Relaxed structures from a DFT study of interstitial Mg at the threading edge (a-type) dislocation in AlN (P63mc)

They can include metastable forms and reference structures, such as a clean host or a free molecule. Learned potentials proposed many of the starting structures, and made any amorphous part.

The defect in the perfect supercell (Al336MgN336), relaxed in r2SCAN:
673
Lattice="17.088 -18.8346 0 20.1949 18.8346 0 0 0 9.9566" pbc="T T T"
Al 37.043 -0.071 1.333
N 18.637 -14.361 1.879
N 15.529 -14.349 1.879
N 21.761 -14.337 1.877
N 17.087 -11.654 1.874
N 20.199 -11.654 1.88
N 23.309 -11.65 1.88
N 10.859 -11.642 1.88
N 13.973 -11.648 1.881
N 9.313 -8.959 1.88
N 12.422 -8.959 1.88
N 15.533 -8.962 1.879
N 18.643 -8.963 1.879
N 21.752 -8.963 1.881
N 24.861 -8.963 1.881
N 7.762 -6.273 1.88
N 10.871 -6.271 1.88
N 13.98 -6.272 1.88
N 17.089 -6.274 1.88
N 20.197 -6.275 1.881
N 23.306 -6.274 1.882
N 26.414 -6.274 1.883
N 29.522 -6.274 1.884
N 6.208 -3.584 1.879
N 9.318 -3.583 1.88
N 12.426 -3.584 1.88
N 15.535 -3.585 1.881
N 18.643 -3.586 1.881
N 21.751 -3.587 1.882
N 24.86 -3.586 1.883
N 27.969 -3.585 1.885
N 31.079 -3.583 1.888
N 1.446 -0.88 1.937
N 4.642 -0.889 1.877
N 7.763 -0.892 1.881
N 10.873 -0.894 1.881
N 13.981 -0.896 1.881
N 17.088 -0.898 1.881
N 20.195 -0.899 1.882
N 23.303 -0.898 1.883
N 26.411 -0.897 1.884
N 29.524 -0.892 1.886
N 32.655 -0.892 1.888
N 3.13 1.809 1.887
N 6.229 1.804 1.882
N 9.328 1.799 1.881
N 12.43 1.795 1.881
N 15.535 1.792 1.881
N 18.64 1.79 1.882
N 21.746 1.79 1.882
N 24.849 1.792 1.883
N 27.95 1.797 1.884
N 31.042 1.809 1.887
N 34.144 1.821 1.898
N 7.775 4.492 1.881
N 10.878 4.488 1.881
N 13.982 4.483 1.882
N 17.087 4.479 1.882
N 20.192 4.477 1.882
N 23.297 4.479 1.882
N 26.4 4.484 1.882
N 29.499 4.495 1.883
N 32.59 4.513 1.877
N 9.326 7.181 1.881
N 12.43 7.177 1.882
N 15.534 7.17 1.882
N 18.639 7.164 1.882
N 21.746 7.164 1.881
N 24.851 7.168 1.881
N 27.952 7.181 1.881
N 20.193 9.847 1.881
N 23.303 9.849 1.881
N 10.879 9.87 1.883
N 13.984 9.867 1.883
N 17.086 9.853 1.882
N 26.404 9.866 1.881
N 18.64 12.53 1.881
N 21.752 12.52 1.878
N 15.542 12.559 1.885
N 24.852 12.554 1.88
N 20.199 15.211 1.881
N 23.292 15.247 1.878
N 17.108 15.273 1.889
N 17.038 -17.151 2.034
Al 17.078 -15.258 2.454
Al 13.947 -15.2 2.452
Al 20.21 -15.222 2.463
Al 18.639 -12.552 2.461
Al 12.412 -12.532 2.47
Al 15.532 -12.545 2.464
Al 21.755 -12.544 2.469
Al 10.867 -9.852 2.47
Al 13.978 -9.854 2.469
Al 17.088 -9.86 2.466
Al 20.197 -9.859 2.469
Al 23.306 -9.857 2.47
Al 26.413 -9.86 2.471
Al 9.317 -7.167 2.47
Al 12.425 -7.166 2.47
Al 15.534 -7.169 2.469
Al 18.643 -7.17 2.469
Al 21.751 -7.17 2.47
Al 24.86 -7.17 2.471
Al 27.967 -7.171 2.473
Al 4.661 -4.487 2.469
Al 7.765 -4.48 2.469
Al 10.873 -4.479 2.47
Al 13.981 -4.48 2.47
Al 17.089 -4.481 2.47
Al 20.196 -4.482 2.47
Al 23.305 -4.481 2.472
Al 26.414 -4.481 2.473
Al 29.523 -4.48 2.475
Al 3.099 -1.795 2.455
Al 6.209 -1.791 2.466
Al 9.319 -1.79 2.469
Al 12.427 -1.791 2.47
Al 15.534 -1.793 2.47
Al 18.642 -1.794 2.471
Al 21.749 -1.794 2.471
Al 24.857 -1.793 2.472
Al 27.967 -1.791 2.473
Al 31.081 -1.787 2.471
Al 34.182 -1.785 2.545
N 35.808 -0.829 2.515
Al 4.686 0.905 2.469
Al 7.778 0.902 2.471
Al 10.878 0.899 2.471
Al 13.982 0.897 2.471
Al 17.087 0.895 2.471
Al 20.193 0.894 2.471
Al 23.298 0.894 2.472
Al 26.402 0.896 2.474
Al 29.5 0.901 2.476
Al 32.586 0.907 2.463
Al 6.223 3.599 2.471
Al 9.326 3.593 2.471
Al 12.429 3.588 2.471
Al 15.533 3.584 2.471
Al 18.639 3.582 2.471
Al 21.745 3.582 2.472
Al 24.85 3.584 2.472
Al 27.952 3.59 2.473
Al 31.05 3.603 2.475
Al 7.772 6.286 2.47
Al 10.877 6.282 2.471
Al 13.98 6.276 2.472
Al 17.085 6.271 2.472
Al 20.192 6.269 2.471
Al 23.3 6.271 2.472
Al 26.405 6.276 2.472
Al 29.506 6.288 2.471
Al 12.429 8.971 2.472
Al 15.531 8.961 2.472
Al 18.638 8.955 2.472
Al 21.748 8.954 2.471
Al 24.857 8.959 2.471
Al 27.959 8.973 2.471
Al 17.083 11.643 2.473
Al 20.194 11.635 2.473
Al 23.31 11.637 2.47
Al 13.985 11.661 2.473
Al 26.409 11.659 2.47
Al 18.629 14.316 2.46
Al 21.765 14.302 2.456
Al 15.544 14.356 2.471
Al 1.651 0.965 2.594
Al 20.22 16.844 2.735
Al 35.56 1.049 2.794
N 13.954 -15.203 4.348
N 17.091 -15.223 4.362
N 20.205 -15.233 4.361
N 12.415 -12.53 4.367
N 15.53 -12.537 4.362
N 18.644 -12.538 4.359
N 21.754 -12.545 4.368
N 10.868 -9.851 4.369
N 13.978 -9.85 4.367
N 17.088 -9.855 4.367
N 20.198 -9.854 4.367
N 23.306 -9.857 4.37
N 26.412 -9.861 4.371
N 9.319 -7.167 4.369
N 12.426 -7.165 4.369
N 15.534 -7.167 4.368
N 18.643 -7.168 4.369
N 21.751 -7.168 4.37
N 24.859 -7.17 4.371
N 27.965 -7.172 4.372
N 4.665 -4.491 4.367
N 7.767 -4.481 4.369
N 10.873 -4.478 4.369
N 13.981 -4.479 4.369
N 17.088 -4.48 4.369
N 20.196 -4.481 4.37
N 23.304 -4.481 4.371
N 26.412 -4.482 4.373
N 29.519 -4.483 4.375
N 3.127 -1.802 4.35
N 6.22 -1.793 4.366
N 9.323 -1.791 4.369
N 12.428 -1.791 4.37
N 15.534 -1.792 4.37
N 18.641 -1.793 4.37
N 21.748 -1.793 4.371
N 24.855 -1.793 4.372
N 27.959 -1.793 4.373
N 31.06 -1.791 4.373
N 34.123 -1.826 4.443
N 1.582 0.909 4.441
N 4.676 0.9 4.367
N 7.776 0.9 4.37
N 10.878 0.899 4.37
N 13.982 0.897 4.37
N 17.087 0.896 4.37
N 20.193 0.895 4.371
N 23.298 0.895 4.372
N 26.401 0.896 4.373
N 29.499 0.898 4.375
N 32.595 0.903 4.361
N 6.22 3.595 4.37
N 9.324 3.591 4.37
N 12.428 3.588 4.37
N 15.533 3.585 4.371
N 18.639 3.583 4.371
N 21.745 3.583 4.371
N 24.851 3.585 4.372
N 27.954 3.589 4.372
N 31.056 3.599 4.375
N 7.771 6.285 4.37
N 10.876 6.28 4.371
N 13.979 6.275 4.371
N 17.085 6.272 4.371
N 20.193 6.27 4.371
N 23.3 6.272 4.371
N 26.406 6.276 4.371
N 29.508 6.287 4.371
N 12.428 8.968 4.371
N 15.531 8.961 4.372
N 18.639 8.957 4.371
N 21.749 8.957 4.37
N 24.859 8.96 4.37
N 27.96 8.972 4.37
N 17.081 11.643 4.372
N 20.196 11.641 4.372
N 23.313 11.638 4.368
N 13.98 11.655 4.372
N 26.411 11.657 4.369
N 15.531 14.337 4.371
N 18.633 14.322 4.356
N 21.771 14.307 4.35
N 35.683 0.998 4.616
N 20.264 16.953 4.562
Al 15.521 -14.329 4.948
Al 18.651 -14.326 4.948
Al 35.719 -0.907 4.886
Al 17.12 -16.982 5.022
Al 21.758 -14.335 4.961
Al 10.862 -11.642 4.96
Al 13.975 -11.643 4.956
Al 17.087 -11.649 4.956
Al 20.199 -11.647 4.955
Al 23.307 -11.65 4.959
Al 9.315 -8.96 4.959
Al 12.424 -8.958 4.958
Al 15.534 -8.96 4.957
Al 18.643 -8.961 4.957
Al 21.752 -8.961 4.958
Al 24.859 -8.963 4.96
Al 7.766 -6.275 4.959
Al 10.872 -6.271 4.958
Al 13.981 -6.272 4.958
Al 17.089 -6.273 4.958
Al 20.197 -6.274 4.959
Al 23.305 -6.274 4.96
Al 26.412 -6.275 4.961
Al 29.518 -6.277 4.963
Al 6.216 -3.587 4.958
Al 9.321 -3.584 4.958
Al 12.428 -3.584 4.959
Al 15.535 -3.585 4.959
Al 18.642 -3.586 4.959
Al 21.75 -3.586 4.96
Al 24.858 -3.586 4.961
Al 27.965 -3.586 4.963
Al 31.073 -3.585 4.963
Al 1.616 -0.9 4.993
Al 4.676 -0.895 4.958
Al 7.773 -0.893 4.959
Al 10.876 -0.894 4.959
Al 13.982 -0.896 4.959
Al 17.088 -0.897 4.96
Al 20.195 -0.898 4.96
Al 23.301 -0.898 4.961
Al 26.407 -0.897 4.963
Al 29.509 -0.895 4.965
Al 32.597 -0.887 4.983
Al 3.152 1.823 4.985
Al 6.229 1.802 4.961
Al 9.328 1.798 4.96
Al 12.43 1.795 4.96
Al 15.535 1.792 4.96
Al 18.64 1.79 4.96
Al 21.745 1.79 4.961
Al 24.849 1.792 4.962
Al 27.95 1.797 4.964
Al 31.043 1.804 4.966
Al 34.069 1.877 5.01
Al 7.773 4.492 4.96
Al 10.877 4.487 4.96
Al 13.981 4.482 4.96
Al 17.086 4.479 4.961
Al 20.192 4.477 4.961
Al 23.298 4.479 4.961
Al 26.402 4.484 4.962
Al 29.502 4.494 4.963
Al 32.6 4.519 4.963
Al 9.324 7.18 4.96
Al 12.428 7.175 4.961
Al 15.532 7.169 4.961
Al 18.639 7.165 4.961
Al 21.747 7.164 4.961
Al 24.853 7.168 4.961
Al 27.956 7.179 4.96
Al 20.194 9.847 4.961
Al 23.305 9.848 4.96
Al 10.877 9.869 4.961
Al 13.98 9.862 4.962
Al 17.084 9.851 4.962
Al 26.407 9.864 4.959
Al 15.531 12.547 4.963
Al 18.635 12.528 4.962
Al 21.761 12.52 4.961
Al 24.858 12.548 4.958
Al 20.209 15.125 4.992
Al 17.079 15.218 4.978
Al 23.306 15.233 4.954
N 15.511 -14.326 6.84
N 18.662 -14.32 6.839
N 1.61 -0.896 6.845
N 35.739 -0.916 6.841
N 34.064 1.873 6.839
N 20.2 15.12 6.83
N 17.126 -16.994 6.897
N 21.761 -14.335 6.859
N 10.859 -11.64 6.858
N 13.97 -11.64 6.854
N 17.088 -11.649 6.856
N 20.204 -11.643 6.854
N 23.31 -11.649 6.858
N 9.313 -8.959 6.858
N 12.421 -8.956 6.857
N 15.533 -8.959 6.857
N 18.643 -8.961 6.857
N 21.754 -8.959 6.858
N 24.861 -8.962 6.86
N 7.764 -6.274 6.858
N 10.871 -6.271 6.858
N 13.98 -6.272 6.858
N 17.089 -6.273 6.858
N 20.197 -6.274 6.859
N 23.306 -6.273 6.86
N 26.413 -6.274 6.861
N 29.52 -6.276 6.863
N 6.214 -3.586 6.858
N 9.32 -3.583 6.858
N 12.427 -3.584 6.859
N 15.535 -3.585 6.859
N 18.643 -3.586 6.859
N 21.751 -3.586 6.86
N 24.859 -3.586 6.861
N 27.967 -3.586 6.863
N 31.077 -3.584 6.866
N 4.674 -0.894 6.859
N 7.773 -0.893 6.859
N 10.876 -0.894 6.859
N 13.982 -0.896 6.859
N 17.088 -0.897 6.859
N 20.195 -0.898 6.86
N 23.302 -0.898 6.861
N 26.408 -0.897 6.863
N 29.513 -0.895 6.867
N 32.609 -0.877 6.875
N 3.151 1.822 6.855
N 6.23 1.801 6.859
N 9.329 1.798 6.859
N 12.431 1.795 6.859
N 15.535 1.792 6.86
N 18.64 1.79 6.86
N 21.745 1.79 6.86
N 24.849 1.792 6.861
N 27.948 1.797 6.862
N 31.038 1.806 6.864
N 7.775 4.492 6.859
N 10.878 4.488 6.86
N 13.982 4.483 6.86
N 17.087 4.479 6.86
N 20.192 4.477 6.86
N 23.297 4.479 6.86
N 26.4 4.484 6.861
N 29.499 4.495 6.861
N 32.596 4.519 6.861
N 9.326 7.181 6.86
N 12.429 7.176 6.86
N 15.533 7.168 6.86
N 18.639 7.164 6.86
N 21.746 7.163 6.86
N 24.852 7.168 6.859
N 27.953 7.18 6.859
N 17.084 9.85 6.86
N 20.194 9.845 6.859
N 23.304 9.847 6.858
N 10.878 9.87 6.861
N 13.981 9.863 6.862
N 26.405 9.864 6.859
N 15.534 12.549 6.864
N 18.636 12.522 6.86
N 21.76 12.52 6.858
N 24.857 12.548 6.857
N 17.093 15.216 6.868
N 23.302 15.232 6.855
Al 20.245 16.953 7.245
Al 35.662 0.962 7.264
Al 17.09 -15.174 7.447
Al 12.414 -12.529 7.449
Al 15.525 -12.535 7.447
Al 18.649 -12.535 7.449
Al 21.754 -12.542 7.447
Al 10.867 -9.851 7.448
Al 13.976 -9.85 7.447
Al 17.088 -9.855 7.447
Al 20.2 -9.853 7.447
Al 23.306 -9.857 7.448
Al 26.412 -9.861 7.449
Al 9.319 -7.168 7.448
Al 12.425 -7.165 7.448
Al 15.534 -7.167 7.448
Al 18.643 -7.168 7.448
Al 21.752 -7.168 7.449
Al 24.859 -7.17 7.45
Al 4.666 -4.494 7.446
Al 7.768 -4.482 7.448
Al 10.874 -4.479 7.448
Al 13.981 -4.479 7.448
Al 17.089 -4.481 7.448
Al 20.196 -4.481 7.449
Al 23.305 -4.481 7.45
Al 9.325 -1.791 7.449
Al 12.429 -1.791 7.449
Al 15.535 -1.793 7.449
Al 18.642 -1.794 7.449
Al 21.749 -1.794 7.45
Al 34.161 -1.809 7.399
Al 1.603 0.903 7.429
Al 7.778 0.901 7.449
Al 10.879 0.899 7.449
Al 13.982 0.897 7.449
Al 17.087 0.895 7.449
Al 20.193 0.894 7.45
Al 6.221 3.596 7.449
Al 9.325 3.592 7.449
Al 12.429 3.588 7.449
Al 15.533 3.584 7.449
Al 18.639 3.582 7.45
Al 21.745 3.582 7.45
Al 31.053 3.601 7.45
Al 7.772 6.286 7.449
Al 10.876 6.281 7.449
Al 13.98 6.275 7.45
Al 17.085 6.271 7.45
Al 20.193 6.269 7.45
Al 23.3 6.27 7.45
Al 26.405 6.276 7.45
Al 29.507 6.288 7.449
Al 18.639 8.955 7.45
Al 21.749 8.954 7.449
Al 24.858 8.958 7.449
Al 27.96 8.972 7.449
Al 20.196 11.636 7.447
Al 23.312 11.636 7.449
Al 26.411 11.656 7.448
Al 13.955 -15.205 7.467
Al 20.203 -15.226 7.453
Al 27.966 -7.172 7.451
Al 26.413 -4.482 7.451
Al 29.521 -4.481 7.453
Al 3.133 -1.809 7.453
Al 6.223 -1.793 7.45
Al 24.856 -1.794 7.451
Al 27.962 -1.793 7.454
Al 31.067 -1.789 7.464
Al 4.681 0.904 7.458
Al 23.298 0.894 7.451
Al 26.401 0.896 7.452
Al 29.498 0.901 7.455
Al 32.59 0.918 7.48
Al 24.85 3.584 7.451
Al 27.953 3.59 7.451
Al 12.428 8.969 7.451
Al 15.531 8.96 7.451
Al 17.081 11.64 7.452
Al 13.98 11.656 7.453
Al 15.535 14.341 7.462
Al 18.637 14.309 7.463
Al 21.763 14.306 7.462
N 35.51 0.952 9.078
N 20.288 16.854 9.083
N 17.084 -15.062 9.302
N 12.411 -12.528 9.348
N 15.513 -12.508 9.345
N 18.661 -12.515 9.348
N 21.757 -12.543 9.347
N 23.308 -9.856 9.348
N 26.413 -9.86 9.349
N 10.867 -9.849 9.348
N 13.972 -9.842 9.347
N 17.088 -9.848 9.345
N 20.203 -9.847 9.347
N 9.318 -7.167 9.348
N 12.424 -7.162 9.347
N 15.534 -7.165 9.347
N 18.643 -7.166 9.347
N 21.753 -7.165 9.348
N 24.86 -7.169 9.35
N 4.67 -4.499 9.347
N 7.768 -4.482 9.348
N 10.873 -4.478 9.348
N 13.981 -4.478 9.348
N 17.089 -4.479 9.348
N 20.197 -4.48 9.348
N 23.306 -4.48 9.35
N 9.323 -1.79 9.348
N 12.428 -1.791 9.348
N 15.535 -1.792 9.348
N 18.642 -1.793 9.349
N 21.749 -1.793 9.35
N 34.215 -1.796 9.314
N 1.698 0.839 9.278
N 7.783 0.901 9.348
N 10.88 0.899 9.348
N 13.982 0.897 9.348
N 17.087 0.895 9.349
N 20.193 0.895 9.349
N 23.298 0.895 9.35
N 6.224 3.597 9.348
N 9.326 3.592 9.349
N 12.429 3.588 9.349
N 15.533 3.585 9.349
N 18.639 3.583 9.349
N 21.745 3.582 9.349
N 24.85 3.584 9.35
N 31.05 3.602 9.35
N 7.774 6.286 9.348
N 10.877 6.281 9.349
N 13.98 6.276 9.349
N 17.085 6.271 9.349
N 20.192 6.27 9.349
N 23.3 6.271 9.349
N 26.405 6.276 9.349
N 29.506 6.288 9.349
N 18.638 8.956 9.349
N 21.749 8.955 9.349
N 24.859 8.958 9.348
N 27.96 8.972 9.348
N 20.196 11.635 9.347
N 23.314 11.634 9.348
N 26.412 11.655 9.348
N 13.954 -15.203 9.365
N 20.202 -15.234 9.353
N 27.967 -7.171 9.351
N 26.415 -4.48 9.351
N 29.525 -4.48 9.353
N 3.131 -1.828 9.355
N 6.219 -1.794 9.35
N 24.858 -1.793 9.351
N 27.968 -1.792 9.354
N 31.088 -1.788 9.363
Al 35.863 -0.842 9.395
N 4.701 0.902 9.355
N 26.4 0.896 9.351
N 29.494 0.9 9.353
N 32.569 0.911 9.375
N 27.952 3.59 9.351
N 12.429 8.97 9.35
N 15.531 8.961 9.35
N 17.083 11.643 9.351
N 13.985 11.66 9.353
N 18.641 14.314 9.361
N 21.772 14.295 9.36
N 15.548 14.354 9.362
Mg 17.043 -17.007 9.657
Al 1.517 -0.939 9.761
Al 15.526 -14.307 9.925
Al 18.642 -14.316 9.925
Al 21.756 -14.338 9.933
Al 10.86 -11.641 9.938
Al 13.966 -11.633 9.936
Al 17.087 -11.645 9.928
Al 20.207 -11.638 9.936
Al 23.309 -11.65 9.937
Al 9.314 -8.959 9.938
Al 12.421 -8.954 9.937
Al 15.533 -8.958 9.935
Al 18.644 -8.96 9.935
Al 21.755 -8.957 9.937
Al 24.861 -8.962 9.938
Al 7.766 -6.275 9.937
Al 10.871 -6.27 9.937
Al 13.98 -6.271 9.937
Al 17.089 -6.273 9.937
Al 20.198 -6.273 9.937
Al 23.307 -6.272 9.939
Al 26.414 -6.274 9.94
Al 29.521 -6.274 9.941
Al 6.215 -3.588 9.935
Al 9.321 -3.583 9.937
Al 12.428 -3.583 9.937
Al 15.535 -3.585 9.937
Al 18.643 -3.586 9.938
Al 21.751 -3.586 9.939
Al 24.86 -3.586 9.94
Al 27.969 -3.585 9.941
Al 31.081 -3.582 9.944
Al 4.663 -0.892 9.931
Al 7.771 -0.892 9.937
Al 10.876 -0.894 9.938
Al 13.982 -0.896 9.938
Al 17.088 -0.897 9.938
Al 20.195 -0.898 9.939
Al 23.303 -0.898 9.939
Al 26.411 -0.897 9.941
Al 29.525 -0.892 9.942
Al 32.666 -0.887 9.934
Al 3.127 1.79 9.921
Al 6.236 1.803 9.938
Al 9.331 1.799 9.938
Al 12.431 1.795 9.938
Al 15.535 1.792 9.938
Al 18.64 1.79 9.939
Al 21.745 1.79 9.939
Al 24.849 1.791 9.94
Al 27.948 1.796 9.941
Al 31.036 1.808 9.945
Al 34.146 1.809 9.904
Al 7.775 4.493 9.937
Al 10.878 4.488 9.938
Al 13.981 4.483 9.939
Al 17.086 4.479 9.939
Al 20.192 4.477 9.939
Al 23.298 4.478 9.939
Al 26.401 4.484 9.94
Al 29.501 4.495 9.939
Al 32.597 4.513 9.936
Al 9.326 7.181 9.938
Al 12.429 7.177 9.939
Al 15.533 7.169 9.939
Al 18.639 7.164 9.939
Al 21.746 7.163 9.939
Al 24.853 7.167 9.939
Al 27.954 7.179 9.939
Al 20.194 9.845 9.938
Al 23.305 9.845 9.938
Al 10.878 9.87 9.939
Al 13.983 9.866 9.94
Al 17.085 9.852 9.94
Al 26.407 9.863 9.938
Al 18.64 12.527 9.939
Al 21.757 12.514 9.937
Al 24.858 12.545 9.936
Al 15.54 12.557 9.941
Al 20.21 15.207 9.897
Al 23.309 15.221 9.933
Al 17.113 15.264 9.936
